{"formula": "ordered In0.5Al0.5P0.75As0.25", "sg": "Amm2", "case": "in the unit cell of Ga2Al2P3As", "xc": "HSE06@PBE", "theoretical minimum direct band gap [eV]": 2.185}
{"formula": "SnCd3Zn4O8", "sg": "Cm", "xc": "r2SCAN", "theoretical minimum direct band gap [eV]": 1.504}